DFT results

r2SCAN meta-GGA gives Ti6AlSi (No. 187) an electronic DOS in a window of about ±0.2 eV centered on the Fermi energy of 0.661 states/eV per atom.
rVV10 predicts that 1T-TaSe2 (ε_[11-20] = -0.8%, uniaxial) has an electronic DOS in a window of about ±0.2 eV centered on the Fermi energy of 0.545 states/eV per atom, an average Fermi velocity of 5.016 10⁵ m/s, a strain-induced change in total energy of 0.524 meV/atom and a stress along the uniaxial loading direction (positive for tension) of -0.961 GPa.
DFT-LDA gives V2PdN (No. 166) an electronic DOS in a window of about ±0.2 eV centered on the Fermi energy of 0.799 states/eV per atom and an average Fermi velocity of 3.515 10⁵ m/s.
rev-vdW-DF2 predicts that Hf3Te2 (No. 139) (under uniaxial strain of +4.5% in the [100] direction, other dimensions fixed) has an electronic DOS in a window of about ±0.2 eV centered on the Fermi energy of 0.593 states/eV per atom, a strain-induced change in total energy of 21.29 meV/atom and a stress along the uniaxial loading direction (positive for tension) of 5.721 GPa.
DFT (PBEsol) gives GaAl3N3As (No. 8) (pressure: 4 GPa) an electronic DOS in a window of about ±0.2 eV centered on the Fermi energy of 0.091 states/eV per atom.
optB88-vdW predicts that V2Ru (No. 164) has an electronic DOS in a window of about ±0.2 eV centered on the Fermi energy of 0.607 states/eV per atom.
r2SCAN meta-GGA gives Ta5Ni (No. 12) an electronic DOS in a window of about ±0.2 eV centered on the Fermi energy of 0.832 states/eV per atom.
DFT-LDA predicts that NiAuPb2 (No. 164) has an electronic DOS in a window of about ±0.2 eV centered on the Fermi energy of 0.556 states/eV per atom and an average Fermi velocity of 6.833 10⁵ m/s.
HSE06+D3(BJ) gives Sn2TaSe4Te2 (No. 12) ((001) plane strained biaxially by -1%) an electronic DOS in a window of about ±0.2 eV centered on the Fermi energy of 0.207 states/eV per atom, a strain-induced change in total energy of 1.141 meV/atom and an average of the two in-plane principal stresses (tension taken as positive) of -0.763 GPa.
r2SCAN meta-GGA gives CrNi4 (No. 87) an electronic DOS in a window of about ±0.2 eV centered on the Fermi energy of 1.188 states/eV per atom.
BEEF-vdW gives ScPtGa (No. 194) (lattice parameters set to TiPtGa values) an electronic DOS in a window of about ±0.2 eV centered on the Fermi energy of 0.544 states/eV per atom.
DFT (PBEsol) predicts that CoIn2 (No. 140) has an electronic DOS in a window of about ±0.2 eV centered on the Fermi energy of 0.719 states/eV per atom, a shear modulus (VRH average) of 46.27 GPa, an E_Hill of 107.8 GPa, an elastic stiffness constant C11 of 135.6 GPa, an elastic stiffness constant C12 of 64.10 GPa and an elastic stiffness constant C13 of 11.92 GPa.